DFT results

1. clean Cu(111), surface Cu atom (bonded to 9 Cu, and to Br and Ti of the adsorbate; 0.1 Å above the adsorbate-free surface's top heavy atom; one of 2 alike) beside intact adsorbed TiBr4, coverage 1.14 per nm²: RPBE ΔSCF on r2SCAN+rVV10 geometries (remark: its lab check passed, but had no case like this) Cu 2p3/2 XPS peak position on a Fermi-referenced binding-energy scale calibrated with one measured line 932.65 eV, EB(Cu 2p3/2) − EB(substrate Cu 2p3/2) -0.16 eV